{"formula": "Rb₄Bi₄O₁₁F", "sg": "No. 123", "xc": "r²SCAN+rVV10", "shear modulus G [GPa]": 78, "Young's modulus E [GPa]": 189}
{"formula": "Ag₂In₂Te₃Se", "sg": "No. 5", "xc": "r²SCAN+rVV10", "shear modulus G [GPa]": 13, "Young's modulus E [GPa]": 37}
{"formula": "Li₂Ni₉Si₃O₁₆", "sg": "No. 8", "xc": "DFT (r2SCAN)", "shear modulus G [GPa]": 99, "Young's modulus E [GPa]": 254}
{"formula": "GaAl₃As₄", "sg": "No. 215", "xc": "r²SCAN+rVV10", "shear modulus G [GPa]": 45, "Young's modulus E [GPa]": 113}